Calculated properties

gaseous As(NHMe)3, name: tris(methylamino)arsine | G0W0@ωB97X-D3(BJ)//ωB97X-D3(BJ) | binding energy of occupied level 7 (counted from the highest, with levels of like energy grouped): 13.8 eV | binding energy of occupied level 8 (counted from the highest, with levels of like energy grouped): 13.8 eV | binding energy of occupied level 9 (counted from the highest, with levels of like energy grouped): 14.3 eV | binding energy of occupied level 10 (counted from the highest, with levels of like energy grouped): 14.6 eV | binding energy of occupied level 11 (counted from the highest, with levels of like energy grouped): 14.7 eV | binding energy of occupied level 12 (counted from the highest, with levels of like energy grouped): 15.1 eV
amorphous Ga-Zn-O with Ga:Zn = 5:1, Zn atom (bonded to 4 O; 3.23 Å from the defect) at interstitial H (charge -1; as H on metal; nearest metals Ga at 1.6 Å, Zn at 2.0 Å, Ga at 3.1 Å, Zn at 3.1 Å and Zn at 3.2 Å) | r²SCAN (remark: not checked against measurements; a learned potential made the glass; usually not the lowest form at this charge; includes a lasting rearrangement of the glass; without the cell's charged background, about 0.2 eV higher per unit of positive charge; with the core hole its sign may differ) | initial-state Zn 1s binding-energy shift (relative to its element's mean in the defect-free film): -0.33 eV | initial-state Zn 1s binding-energy shift (relative to the same atom without the defect): 0.01 eV
Dy/F co-substituted TiO₂ (α-PbO₂ type, 16 f.u., 1 Dy replacing Ti and 1 F replacing O), relaxed to zero stress, lowest-energy configuration sampled, SG P1 | r2SCAN+rVV10 (remark: not checked against measurements; the α-PbO2-type cell's phonons weren't tested) | shortest lattice constant: 4.587 Å | middle lattice constant: 4.929 Å | longest lattice constant: 5.512 Å | volume per formula unit: 31.15 Å³ | largest displacement from an ideal site: 0.34 Å
Si(100)-(2×1):Br with one Br on each dimer atom, etch step (*Si)2SiBr2 + HBr(g) → (*Si)SiBr3 + *SiH (HBr breaking the Si-Si back bond; once the site has reacted with 1 Br2), 1.18 nm² supercell | ωB97M-V//r2SCAN+rVV10 (remark: not checked against measurements; includes the strain of a crowded layer; one ligand starts as a bridge to another atom; other bonds change too) | reaction energy (from the separated reactants to the product): 0.16 eV | reaction energy (from the separated reactants to the product, at the best site found): -0.70 eV
NH₂/NH-terminated β-Si₃N₄(0001) (6.0 NH₂ nm⁻², 6.0 NH nm⁻²), gain peak (mostly the N-H stretch of weakly hydrogen-bonded NH bonded to two Si) in the infrared difference spectrum (after less before, reacting groups only, field normal to the surface, 20 cm-1 line width) of the step N-H* + MoCl5 → N-MoCl4* + HCl, 1.5 nm² surface cell | r2SCAN+rVV10 (remark: such values missed their lab check in r2SCAN+rVV10; other bonds also changed, which the equation doesn't show; the product may have lower forms) | harmonic wavenumber: 3472 cm-1
the gas-phase ion-pair formation e⁻ + Ni(OH)(dmamp) → Ni(OH)⁻ + dmamp⁺ (rearranged) + e⁻, dmamp: 1-dimethylamino-2-methyl-2-propoxo | PBE0-D3(BJ)//ωB97X-D3(BJ) (remark: not checked against measurements; a ground state's spin is unsure) | thermochemical threshold energy at 0 K: 8.09 eV
amorphous In-Zn oxide (In:Zn = 1:1), In atom (bonded to 5 O; 2.68 Å from the defect) at interstitial H (charge -1; as H on metal; nearest metals Zn at 1.6 Å, In at 2.0 Å, In at 2.7 Å, Zn at 2.7 Å and Zn at 2.8 Å) | r²SCAN (remark: such values missed their lab check, which had only other elements; a learned potential made the glass; usually not the lowest form at this charge; includes a lasting rearrangement of the glass; the sign means little, as η is near 1) | quadrupole coupling C_Q of ¹¹⁵In: -159 MHz | field-gradient asymmetry η: 0.98
Na₂Si₂O₅ in the amorphous state, one He atom | r2SCAN+rVV10 (remark: not checked against measurements; a learned potential made the glass; in some cells the top is approximate, as no saddle converged) | barrier to permeation (highest point of the easiest path through the glass, relative to the free gas, median over 5 cells): 0.58 eV | barrier to permeation with zero-point energy (highest point of the easiest path through the glass, relative to the free gas, median over 5 cells): 0.63 eV | barrier to diffusion (highest point of the easiest path through the glass, relative to the lowest site, median over 5 cells): 0.61 eV | barrier to diffusion with zero-point energy (highest point of the easiest path through the glass, relative to the lowest site, median over 5 cells): 0.64 eV